Calculated properties

When a neutral native Ag interstitial (Agᵢ) in In₂ZnAg₉ in P4/mmm, no. 123 (24-atom cell, μi = μi(pure element)) is calculated with DFT (r2SCAN), the formation energy is 2.94 eV.